First-principles data

S substituting for Cu at the (112)[1-10] symmetric tilt grain boundary in θ-CuAl2, most stable site, one solute atom per 0.83 nm² by r2SCAN → r_min(S–Al) measured from the solute 2.27 Å, atoms-in-molecules (AIM) charge of the S solute atom -1.85 e, volume of the Voronoi polyhedron around the S solute 16.3 Å^3